Calculated properties

According to LAK on r²SCAN geometries, an O atom (bonded to 2 In and 1 Zn; 2.98 Å from the defect) at interstitial H (charge +1; as a hydroxyl; nearest metals Zn at 2.4 Å, Zn at 2.4 Å, In at 2.7 Å, In at 2.7 Å and In at 2.7 Å) in reduced-density amorphous InGaZnO$_{4}$ (ρ = 5.24 g cm⁻³) (remark: such values missed their lab check; a learned potential made the glass) has a NQCC C_Q for ¹⁷O of 4.77 MHz.